harmonic transition-state theory on optB88-vdW//rev-vdW-DF2 gives BH$_2$Cl* dissociation to BH$_2$* + Cl* at the (321) surface of molybdenum (remark: the same calculation in rev-vdW-DF2 missed its lab check on barriers) a log10 of the forward rate constant in s⁻¹ (200 °C) of 12.9, a log10 of the forward rate constant in s⁻¹ (300 °C) of 13.0, a log10 of the forward rate constant in s⁻¹ (400 °C) of 13.0, a log10 of the backward rate constant in s⁻¹ (300 °C, per site at unit coverages) of -1.0 and a log10 of the reaction probability per collision from the gas (300 °C) of 0.0. harmonic transition-state theory on RPBE//rev-vdW-DF2 predicts that the surface reaction CH$_3$C(C)CHC(C)CH$_3$(ads) + O(ads) → CH$_3$C(C)CHC(C)CH$_2$(ads) + OH(ads) on Ru(0001) (remark: the barrier may be too low, as DFT didn't follow the whole path) has a log10 of the forward rate constant in s⁻¹ (200 °C, per site at unit coverages) of -1.9, a log10 of the forward rate constant in s⁻¹ (300 °C, per site at unit coverages) of 0.7, a log10 of the forward rate constant in s⁻¹ (400 °C, per site at unit coverages) of 2.6 and a log10 of the backward rate constant in s⁻¹ (300 °C, per site at unit coverages) of 9.1.